Calculated properties

According to HSE06-D3(BJ)//r2SCAN+rVV10, MoCl5 adsorbed on a full inhibitor layer of butyl(dimethylamino)dimethylsilane (bound by SiMe2(nBu)(NMe2) + H* → SiC6H15* + C2H7N; 2.1 per nm²), less one molecule per cell, on a-SiO2 with a surface OH coverage of 4.1 per nm² (supercell area of 1.45 nm²) (remark: not checked against measurements; one patch of a glass that a learned potential made; the slab has a lower form) has an E_ads of the molecule (negative = bound) of -0.87 eV.